First-principles data

crystal	case	method	remark	result
bilayer of GaSe-type Ga2SeTe (Se-Ga-Ga-Te from the bottom) on SnSe2 in AbC CbbC stacking	sites lettered from the bottom, anions in capitals, strained to a common lattice	optB86b-vdW	not checked against measurements; rough, as the gap is nearly or fully closed	electrostatic potential step (vacuum above minus below) 503.1 mV
GaSe-type In2SSe bilayer in AbbA BccB stacking with the layers facing each other through their S planes, each layer S-In-In-Se from the interface outward	sites lettered from the bottom, anions in capitals	HSE06-D3(BJ) on r2SCAN+rVV10 geometries	not checked against measurements	electrostatic potential step (vacuum above minus below) 37.0 mV
antiparallel bilayer in AbC CbA stacking made of CdCl2 lying on HfSe2	sites lettered from the bottom, anions in capitals, strained to a common lattice	rev-vdW-DF2	not checked against measurements	electrostatic potential step (vacuum above minus below) 68.6 mV
bilayer of BiTeBr (Te-Bi-Br from the bottom) in AbC AbC stacking	sites lettered from the bottom, anions in capitals	rev-vdW-DF2	not checked against measurements	electrostatic potential step (vacuum above minus below) -1561.9 mV; interlayer shear mode of rigid layers 13.3 cm-1; interlayer breathing mode of rigid layers 21.7 cm-1
bilayer of H-WSTe (S-W-Te from the bottom) midway between AbA BcB and AbA CaC stacking	sites lettered from the bottom, anions in capitals	HSE06-D3(BJ) on r2SCAN+rVV10 geometries	not checked against measurements	electrostatic potential step (vacuum above minus below) 2883.4 mV
a bilayer of α-In2Se3-type Al2Te3 (fourfold side down) midway between AbBcA BaAcB and AbBcA CbBaC stacking	sites lettered from the bottom, anions in capitals	HSE06-D3(BJ) on r2SCAN+rVV10 geometries	not checked against measurements; rough, as the gap is nearly or fully closed	electrostatic potential step (vacuum above minus below) -2828.1 mV
a stack of α-In2Se3 (fourfold side up), α-In2Se3 (fourfold side down) and α-In2Se3 (fourfold side down) (bottom to top) in AcBbA CaAbC BcCaB stacking	sites lettered from the bottom, anions in capitals	optB86b-vdW	not checked against measurements; rough, as the gap is nearly or fully closed	electrostatic potential step (vacuum above minus below) -579.9 mV; out-of-plane 2D polarization (positive upward) -5.135 pC/m
bilayer of GaSe-type Ga2SeTe (Te-Ga-Ga-Se from the bottom) on ZrSe2 midway between AbC AbbA and AbC BccB stacking	sites lettered from the bottom, anions in capitals, strained to a common lattice	rev-vdW-DF2	not checked against measurements; rough, as the gap is nearly or fully closed	electrostatic potential step (vacuum above minus below) 6.2 mV
ZrSSe (S-Zr-Se from the bottom) on ZrSe2 bilayer in AbC CbA stacking	sites lettered from the bottom, anions in capitals, strained to a common lattice	HSE06-D3(BJ) on r2SCAN+rVV10 geometries	not checked against measurements	electrostatic potential step (vacuum above minus below) -73.4 mV
bilayer of GaSe-type GaInSe2 (Se-Ga-In-Se from the bottom) on ZrSe2 in AbC AccA stacking	sites lettered from the bottom, anions in capitals, strained to a common lattice	HSE06-D3(BJ) on r2SCAN+rVV10 geometries	not checked against measurements	electrostatic potential step (vacuum above minus below) -269.2 mV
SnSSe/ZrS2 heterobilayer (SnSSe on top, ordered Se-Sn-S from the bottom) at the midpoint between the AbC AbC and AbC BcA stackings	sites lettered from the bottom, anions in capitals, strained to a common lattice	optB86b-vdW	not checked against measurements	electrostatic potential step (vacuum above minus below) -288.6 mV
bilayer of α-In2Se3-type Al2Se3 (fourfold side down) in AbBcA CbBaC stacking	sites lettered from the bottom, anions in capitals	HSE06-D3(BJ) on r2SCAN+rVV10 geometries	not checked against measurements	electrostatic potential step (vacuum above minus below) -3898.0 mV
ZrS2-supported ZrSSe layer (Se-Zr-S bottom to top) in the registry halfway between AbC AcB and AbC BaC	sites lettered from the bottom, anions in capitals, strained to a common lattice	optB86b-vdW	not checked against measurements	electrostatic potential step (vacuum above minus below) 28.0 mV